Calculated properties

We ran PBEsol+U on ErSF (P4/nmm) (remark: not the ground state) and found that its net magnetic moment is 1.00 μB/atom.

We ran optB86b-vdW on hexagonal Mn3N (No. 182) (remark: not the ground state) and found that its net magnetic moment is 0.68 μB/atom.

When hexagonal MnB2 (No. 194) (on the lattice of WB2) is calculated with LDA, the net magnetic moment is 0.60 μB/atom. In experiments on unstrained MnB2 (P6/mmm), the saturation moment per atom is 0.19 μB (per Mn atom, corrected for Mn3B4 impurity).

When orthorhombic NbRhCo2Ni2 (No. 44) is calculated with HISS, the net magnetic moment is 0.98 μB/atom.

When cubic TiAl (No. 227) is calculated with r²SCAN, the net magnetic moment is 0.71 μB/atom.

When orthorhombic Zr5Cr (No. 65) is calculated with HSE06, the net magnetic moment is 0.29 μB/atom.

When hexagonal MoVTe4 (No. 187) (-1.5% uniaxial strain along [1-100]) is calculated with r²SCAN, the net magnetic moment is 0.17 μB/atom.

When orthorhombic MnNiO2 (No. 65) is calculated with GGA-PBEsol, the net magnetic moment is 1.10 μB/atom.

When NiC2N2SeS (Cm) (-1.5% uniaxial strain along [010]) is calculated with HSE06, the net magnetic moment is 0.29 μB/atom.

When RuNO2F6 (Cmmm) (at 4.5 GPa) is calculated with r2SCANh, the net magnetic moment is 0.30 μB/atom.

When trigonal Mn2Ga2Ge (No. 164) is calculated with HSE06, the net magnetic moment is 1.56 μB/atom.

We ran GGA-PBEsol on hexagonal Ni6AgSb (No. 187) and found that its net magnetic moment is 0.11 μB/atom.

We ran HLE17 on orthorhombic CrAlS3 (No. 36) and found that its net magnetic moment is 0.60 μB/atom.

When trigonal WVS3Te (No. 156) is calculated with r2SCAN+D3(BJ), the net magnetic moment is 0.18 μB/atom.

We ran optB88-vdW on ZrVAs2 (P63mc) (remark: not the ground state) and found that its net magnetic moment is 0.43 μB/atom.

When orthorhombic Mn2Co3Al (No. 65) (+1.5% biaxial strain in the (100) plane) is calculated with GGA-PBEsol, the net magnetic moment is 1.34 μB/atom.

We ran r²SCAN on AgCr4NiSe8 (F-43m) (remark: doubtful: the run may have ended in a false, metastable or unconverged electronic or spin state) and found that its net magnetic moment is 0.91 μB/atom.

We ran r²SCAN on tetragonal FeCo4Ga3 (No. 123) and found that its net magnetic moment is 0.71 μB/atom.

We ran PBEsol+SOC on tetragonal CaFe2Si2 (No. 139) and found that its net magnetic moment is 0.56 μB/atom.

When monoclinic Hf3FeCo2Pt6 (No. 12) is calculated with HSE06, the net magnetic moment is 0.47 μB/atom.

We ran PBEsol+U on LiFeCl4 (I-4) and found that its net magnetic moment is 0.83 μB/atom.

When cubic Co3PtN (No. 221) (+2% biaxial strain in the (001) plane, other dimensions held) is calculated with HSE06, the net magnetic moment is 1.24 μB/atom.

We ran GGA-PBEsol on tetragonal Rh2Cu3 (No. 139) (at 8 GPa) (remark: doubtful) and found that its net magnetic moment is 0.11 μB/atom.

We ran optB88-vdW on orthorhombic Fe3PtNi2 (No. 65) and found that its net magnetic moment is 1.60 μB/atom.

When 1T-VSe2 (P-3m1) (-2% uniaxial strain along [0001]) is calculated with r2SCAN+rVV10, the net magnetic moment is 0.36 μB/atom.

We ran r²SCAN on cubic VRuIrGa (No. 216) and found that its net magnetic moment is 0.25 μB/atom.

When rhombohedral NaRuF6 (No. 148) (-0.5% biaxial strain in the (0001) plane) is calculated with MS1, the net magnetic moment is 0.38 μB/atom.

We ran AM05 on tetragonal ZrVCoSi2 (No. 119) and found that its net magnetic moment is 0.40 μB/atom.

We ran HSEsol on cubic NiV (No. 221) and found that its net magnetic moment is 1.50 μB/atom.

We ran HSE06 on antiperovskite Gd3AlC (-1.2% biaxial strain in the (001) plane) and found that its net magnetic moment is 4.24 μB/atom.

When tetragonal FePt2Sb (No. 139) is calculated with r²SCAN, the net magnetic moment is 0.76 μB/atom.

When orthorhombic TaOsFeZn (No. 44) is calculated with HSE06, the net magnetic moment is 0.75 μB/atom.